Compound & Space group & Method & Enthalpy of formation [eV/atom] & observed \\
\hline
Sr6NiI10 & P-1 & r2SCAN & -1.58 & - \\
CuMnBr4 & P2/c & r2SCAN+U+rVV10 & -0.76 & - \\
aluminum oxide hydroxide & Fdd2 & r2SCAN & -2.46 & AlO(OH) (boehmite, Cmcm): formation enthalpy -1000 kJ/mol (298 K) \\
RbNaGa2Te4 & C222 & HSEsol & -0.67 & - \\
K2Si5S11 & P1 & r2SCAN & -0.92 & - \\
SrRhIrO6 & P-31c & r2SCAN & -1.39 & - \\
LiBeSi3N5 & P21 & HSE06 & -1.23 & - \\
YCuTe2 & P3m1 & r2SCAN & -1.06 & - \\
RuC3O3Cl2 & C2/m & r2SCAN+rVV10 & -0.88 & - \\
Rb2FeAuCl6 & I4/mmm & r2SCAN+U+rVV10 & -1.37 & - \\
Y2CI & P63/mmc & r2SCAN & -0.94 & - \\
B3SeS4 & Pm & HSE06+D3 & -0.39 & - \\
BaZnAlF7 & I4mm & r2SCAN+rVV10 & -3.44 & - \\
NaMnF5 & Immm & HSE06 & -2.59 & - \\
BiAlF6 & P4_122 & PBE0 & -3.04 & - \\
BiHfO3Br & C2/m & r2SCANh & -2.46 & - \\